Simulation summary

RuCo4Al5 (Cmmm) / PBEsol / theoretical band gap: 0.00 eV
W2Co3Pt4(110) slab (C2/m), 10.3 Å thick film / HSEsol / theoretical band gap: 0.00 eV
PdSe2, film with its surfaces parallel to the (11-20) planes, approximately 8 Å thick / HISS / theoretical band gap: 0.00 eV
NaO3Cl (P213), (110) surface, 9.3 Å film / HSE06 / theoretical band gap: 6.55 eV
SrMgGe(001) slab (Pnma), 4.2 Å thick film / PBEsol / theoretical band gap: 0.31 eV
MgCd2O3(100) slab (Cmc2_1), 10.5 Å thick film / sX-LDA / theoretical band gap: 2.26 eV
Ir4Co (I4/m) / HSE12s / theoretical band gap: 0.00 eV
Sr2Ni4GeSi(10-10) slab (P-3m1), 3.5 Å thick film / HISS / theoretical band gap: 0.00 eV
AlB2PAs2 (Imm2), (100) surface, 7.0 Å film / WC / theoretical band gap: 0.55 eV
Pd8ZnIn2, film with its surfaces parallel to the (110) planes, thickness ≈ 12 Å, indices referred to the ordered cell / HISS / theoretical band gap: 0.00 eV
ScBiSb2Se6 (Cm) / HSE06+D3 / theoretical band gap: 1.20 eV
Hf6CN2(11-20) slab (P-31m), 11.1 Å thick film / PBEsol / theoretical band gap: 0.00 eV
Ca2BiSb2 (C2/m) / mBEEF / theoretical band gap: 0.00 eV
Rb4Hg2O(010) slab (C2/m), 10.6 Å thick film / HSE06 / theoretical band gap: 0.00 eV
VWRu, (100) film, about 8 Å thick, with Fe for the outermost Ru / r2SCAN (remark: doubtful) / theoretical band gap: 0.00 eV
Sr2PdGa3 (P-6m2), (11-20) surface, 6.5 Å film / HSE06 / theoretical band gap: 0.00 eV
NiPt(11-20) slab (P3m1), 6.7 Å thick film / LDA / theoretical band gap: 0.00 eV [experiment: bulk Pt0.5Ni0.5 (alloy, disordered fcc, Fm-3m): band gap = 0 eV (a metal, no gap)]
ZrTi2Fe3(110) slab (P4/mmm), 6.3 Å thick film / r2SCAN (remark: doubtful) / theoretical band gap: 0.00 eV
FeSi2 (P4/mmm), (101) surface, 11.9 Å film / HSE06 / theoretical band gap: 0.00 eV [experiment: bulk FeSi2 (orthorhombic β, Cmce): band gap = 0.85 eV (298 K, direct)]
RaBe2P2(100) slab (I4/mmm), 5.6 Å thick film / BEEF-vdW (remark: doubtful: the gap is so narrow that the bands may be crossed or inverted) / theoretical band gap: 0.14 eV
Nb5Mo(010) slab (Cmmm), 20.5 Å thick film / PBEsol / theoretical band gap: 0.00 eV
ScSb3Se4S2 (Pm) / rev-vdW-DF2 / theoretical band gap: 0.47 eV
La6CuSe5 (C2/m) / HSE06 / theoretical band gap: 0.00 eV
Y2GeSb(001) slab (Cmcm), 6.1 Å thick film / SG4 / theoretical band gap: 0.00 eV
Mn3Fe2Co (Cmm2) / HSE06 / theoretical band gap: 0.00 eV
SrNiGe2 (Cmmm), (100) surface, 6.2 Å film / HSE06 / theoretical band gap: 0.00 eV
Ca2PtP(010) slab (Amm2), 6.4 Å thick film / LDA / theoretical band gap: 0.00 eV
YScIr(010) slab (Pnma), 12.7 Å thick film / HISS / theoretical band gap: 0.00 eV
Pd2Cu7(0001) slab (P-31m), 12.5 Å thick film / HSE06 / theoretical band gap: 0.00 eV
Sr3Au4Al2(010) slab (C2/m), 9.1 Å thick film / HISS / theoretical band gap: 0.00 eV
Au3SnBiSb (Cmcm) / HISS / theoretical band gap: 0.00 eV
Ni2SnS4 (Fd-3m) / HSE06 / theoretical band gap: 0.00 eV